{"formula": "Pd3S4 (0001) surface", "sg": "R-3m", "xc": "RPBE", "adsorption energy of H by RPBE [eV]": 0.07, "adsorption energy of OOH by RPBE [eV]": 4.367, "adsorption energy of H less that of OOH by RPBE [eV]": -4.30}
{"formula": "OsMo2B2", "sg": "Pnnm", "xc": "r²SCAN", "remark": "with spin-orbit coupling", "energy above competing phases [meV/atom]": 52}
{"formula": "GeSe2 (germanium diselenide)", "sg": "P4_2/nmc", "xc": "HSE", "calculated band gap [eV]": 1.08, "experiment": "GeSe2 (amorphous): optical gap 2.2 eV (optical absorption)"}
{"formula": "Fe5Nd3O12 garnet", "xc": "r2SCAN+U", "formation energy [eV/atom]": -2.53}
{"formula": "HfRh4In3", "sg": "P4/mmm", "case": "(001) surface, sites: 1", "xc": "RPA, on RPBE's structures", "adsorption energy of O in the RPA [eV]": 0.89, "adsorption energy of OH in the RPA [eV]": 0.10, "adsorption energy of O less that of OH in the RPA [eV]": 0.79}
{"formula": "Zr2PbO2 (103) surface", "sg": "I4/mmm", "xc": "BEEF-vdW, on RPBE's structures", "adsorption energy of H by BEEF-vdW [eV]": -0.26}
{"formula": "Ti11ZrLa24O60", "sg": "Pm", "xc": "r²SCAN", "magnetic moment [μB/atom]": 0.00}
{"formula": "Ta2ZrN", "sg": "P4/nmm", "case": "dilute La impurity", "xc": "r²SCAN", "heat of solution of La [eV]": 1.28, "heat of solution of La at saturation [eV]": 1.28, "change of volume by one atom of La [Å³]": 10.9}
{"formula": "ScGeSe", "sg": "R-3m", "xc": "r2SCAN+rVV10", "density [g/cm³]": 4.64, "energy above competing phases [meV/atom]": 128, "cohesive energy [eV/atom]": 4.85, "states at Fermi level [per eV per atom]": 0.30}
{"formula": "3C-SiC", "sg": "F-43m", "case": "interstitial Li", "xc": "a hydrogen-like model (on r2SCAN's band mass)", "remark": "a hydrogen-like estimate", "defect's donor level, below the conduction-band bottom [eV]": 0.04, "defect's deepest level, from the nearer band edge [eV]": 0.04}
{"formula": "Bi3SbTe2", "sg": "P3m1", "xc": "r2SCAN+rVV10", "bulk modulus [GPa]": 36}
{"formula": "FeYGe2O7", "sg": "C2/m", "case": "neutral O vacancy", "xc": "r2SCAN+U", "change of the net moment by a vacancy [μB]": 0.00}
{"formula": "CuBC4N4 (copper(I) tetracyanoborate)", "sg": "P-43m", "xc": "r²SCAN", "depth of the self-trapped hole's level [eV]": 0.80, "hole self-trapping energy [eV]": 0.276}
{"formula": "Sr3Ga3TaSi2O14", "sg": "P321", "case": "start: r²SCAN", "xc": "GW (G0W0@r2SCAN)", "calculated band gap [eV]": 6.70}
{"formula": "Ni2LaSbAs", "sg": "P4/nmm", "xc": "r²SCAN", "volume [Å³/atom]": 18.7}
{"formula": "BiCu4Al3S8O32", "sg": "C2/m", "xc": "r2SCANh", "volume [Å³/atom]": 13.2}
{"formula": "Zn3InGaO6", "sg": "R3m", "xc": "r²SCAN", "volume [Å³/atom]": 11.8}
{"formula": "ordered In0.5GaAl0.5O3", "sg": "C2/c", "case": "N interstitial", "xc": "r2SCAN, against HSE06's band edges", "defect's donor level, below the conduction-band bottom [eV]": 2.16, "defect's acceptor level, above the valence-band top [eV]": 2.33, "defect's deepest level, from the nearer band edge [eV]": 1.68}
{"formula": "W2Si (101) surface", "sg": "Fddd", "xc": "GGA-PBEsol", "work function [eV]": 4.67}
{"formula": "AlCdBO4", "sg": "I-4", "xc": "r2SCAN+rVV10", "formation energy [eV/atom]": -2.52}
{"formula": "Pt5B2", "sg": "C2/c", "xc": "r²SCAN", "formation energy [eV/atom]": -0.22}
{"formula": "scheelite-type ScVO4", "sg": "I41/a", "case": "interstitial O", "xc": "r2SCAN, against HSE06's band edges", "defect's donor level, below the conduction-band bottom [eV]": 2.77, "defect's acceptor level, above the valence-band top [eV]": 2.55, "defect's deepest level, from the nearer band edge [eV]": 1.43}
{"formula": "Ga3Co4Fe (103) surface", "sg": "P4/mmm", "xc": "r²SCAN", "work function [eV]": 4.42}
{"formula": "InMgDy (11-21) surface", "sg": "P-62m", "xc": "r²SCAN", "adsorption energy of H by r2SCAN [eV]": -1.041, "adsorption energy of CO by r2SCAN [eV]": -2.01, "adsorption energy of H less that of CO by r2SCAN [eV]": 0.97}
{"formula": "Mo3Li4O8", "sg": "C2", "xc": "r2SCAN+U", "density [g/cm³]": 4.55, "energy above competing phases [meV/atom]": 68}
{"formula": "NaAg7Cd4Si4S16", "sg": "P1", "xc": "r2SCANh", "density [g/cm³]": 4.28, "energy above competing phases [meV/atom]": 6}
{"formula": "Zr3TeCl7", "sg": "P3m1", "xc": "r2SCAN+rVV10", "remark": "the magnetic order is undecided", "largest atomic moment [μB]": 0.50, "magnetisation [T]": 0.11, "lead of parallel spins over the best other order [meV per magnetic atom]": -1}
{"formula": "ScCu3O6", "sg": "Cmmm", "xc": "r²SCAN", "magnetic moment [μB/atom]": 0.00}
{"formula": "RhGeTe", "sg": "Pbca", "xc": "r²SCAN", "volume [Å³/atom]": 19.9}
{"formula": "A15 Nb3Si (221) surface", "xc": "r²SCAN", "work function [eV]": 3.79}
{"formula": "Al6Cu6Mg (010) surface", "sg": "Immm", "xc": "r²SCAN", "surface energy [J/m2]": 1.29}
{"formula": "ZrScN2 (110) surface", "sg": "P4/mmm", "xc": "RPA, on RPBE's structures", "adsorption energy of CO in the RPA [eV]": -0.36}